Calculated properties

* Rh adatom on Zn-precovered Rh(111) (11.9 Zn/nm²), in-plane cell area 1.01 nm²: optB88-vdW//rev-vdW-DF2 (remark: the same calculation in rev-vdW-DF2 missed its lab check on clean surfaces) formation energy relative to the Rh bulk phase 0.20 eV, change in adsorption energy relative to the clean surface (positive = weaker binding) -1.28 eV
* CH adsorbed on Ir(111) with a precoverage of 5.8 CH3C nm⁻², in-plane cell area 1.03 nm²: optB88-vdW//rev-vdW-DF2 (remark: the same calculation in rev-vdW-DF2 missed its lab check on clean surfaces) ΔE_form (ref. CH4(g) and H2(g)) 0.88 eV, change in adsorption energy relative to the clean surface (positive = weaker binding) 0.39 eV